Si:Ga (1 Ga added, 3 Si removed, geometry 998627) by PBEsol → net change in energy since the start -0.52 eV